crystal, space group, functional, remark, net magnetic moment μ [μB/atom]
AgBiSe2, "P-3m1, no. 164", r2SCAN+rVV10, -, 0.00
PbMn2O4, "Ama2, no. 40", r2SCAN+U, -, 0.00
Sr2MnTcO5, "Ima2, no. 46", r2SCAN+U, -, 0.00
Tl2HgTiSe4, "Fddd, no. 70", r2SCAN+rVV10, -, 0.00
ordered BaZr0.5Ti0.5O3, "Fm-3m, no. 225", HSE06, -, 0.00
LiPbF3, "R-3c, no. 167", r2SCAN+rVV10, -, 0.00
K2PdI6, "Fm-3m, no. 225", r2SCAN+rVV10, -, 0.00
ThCo2Si2, I4/mmm, PBE, -, 0.22
Mn5Fe2S8, "P-42m, no. 111", r²SCAN, -, 1.00
MnO2, "P2/m, no. 10", r2SCAN+U, -, 0.75
WO2(TeO3), "P-1, no. 2", r2SCAN+D4, -, 0.00
La3Ta2P2N4, "I4/mmm, no. 139", r²SCAN, -, 0.00
Ca2TiVO6, "P2_1/c, no. 14", r2SCAN+U, the magnetic order is undecided, 0.00
(TeOCl2)(Br2), "P1, no. 1", r²SCAN, -, 0.00
La3Cr2N6, "I4/mmm, no. 139", PBE, -, 0.00
Ta3Ru, "Pm-3n, no. 223", r²SCAN, -, 0.00